Simulation summary

1. Ga2AlP2Sb [I-4m2]: hybrid DFT (HSE06) theoretical band gap 1.3 eV
2. BaSeSO6 [R3]: optB88-vdW atomic volume 21 Å3/atom
3. MnFe [P-6m2]: OFR2 theoretical band gap 0.0 eV
4. CdIn4P4Se [R3m]: hybrid DFT (HSE06) theoretical minimum direct band gap 1.234 eV
5. ordered LiIn0.5Ga0.5SeTe [C2]: DFT-PBEsol hole effective mass (harmonic mean over directions) 0.373 mₑ, VRH shear modulus G 13.58 GPa, modulus of elasticity (Hill average) 35.60 GPa, ν_VRH 0.311, isotropic aggregate VP 3.267 km/s
6. CsK2TlCl4 [P2/m], under biaxial strain of +2.4% in the (001) plane, other dimensions fixed: DFT-PBEsol minimum optical phonon frequency ω_min at the Γ point (imaginary modes negative) 23.51 cm-1, ε∞ (isotropic average) 2.764, directionally averaged long-wavelength refractive index 1.663
7. YInSc2Te2 [P4mm], biaxially strained by -0.8% in the (001) plane: hybrid DFT (HSE06) mean density of states in a window of roughly ±0.2 eV centred on EF 0.703 states/eV per atom
8. GaAl3BAs5 [R3m], under biaxial strain of -2.25% in the (0001) plane, other dimensions fixed: hybrid DFT (HSE06) theoretical band gap 1.1 eV